{"compound": "C4H20Al4Cl2P2O6", "space_group": "P-1", "method": "MGGAC", "remark": "doubtful", "hole mass (harmonic mean over directions) [m_e]": 2.757}
{"compound": "Na3BiAs6Se12", "space_group": "P-3", "method": "MS1", "hole mass (harmonic mean over directions) [m_e]": 0.906}
{"compound": "Sn2Pb2SSe3", "space_group": "P3m1", "system": "4.5 GPa", "method": "TASK", "hole mass (harmonic mean over directions) [m_e]": 0.213}
{"compound": "Pb3Mg3Se2Te4", "space_group": "Cm", "method": "SCAN+rVV10", "hole mass (harmonic mean over directions) [m_e]": 0.426}
{"compound": "CsTl2NbTe4", "space_group": "I-42m", "method": "DFT (r2SCAN)", "hole mass (harmonic mean over directions) [m_e]": 0.538}
{"compound": "Ag2HgSiS2Se2", "space_group": "Fmm2", "method": "TASK", "hole mass (harmonic mean over directions) [m_e]": 0.723}
{"compound": "NiAg2Mn2O6", "space_group": "R3", "system": "6 GPa", "method": "DFT (r2SCAN)", "remark": "doubtful", "hole mass (harmonic mean over directions) [m_e]": 4.605}
{"compound": "moganite (SiO2)", "system": "-1.5% [100] uniaxial strain", "method": "MGGAC", "remark": "doubtful", "hole mass (harmonic mean over directions) [m_e]": 3.167}